## KFeF4 (Cmcm)
r²SCAN+U (on a learned potential's structures, which DFT didn't relax again where its forces were small, with any size correction from that potential's own relaxations) results
V_F hopping barrier E_mig for the easiest percolating pathway: 0.212 eV

## chromium trifluoride (#167), ion: F, by: vacancy, directions: 1
r²SCAN+U (on a learned potential's structures, which DFT didn't relax again where its forces were small, with any size correction from that potential's own relaxations) results
remark: here with no correction for the supercell's size
V_F hopping barrier E_mig for the easiest percolating pathway: 0.909 eV

## NaFeF3 (Pnma)
r²SCAN+U (on a learned potential's structures, which DFT didn't relax again where its forces were small, with any size correction from that potential's own relaxations) results
V_F hopping barrier E_mig for the easiest percolating pathway: 0.278 eV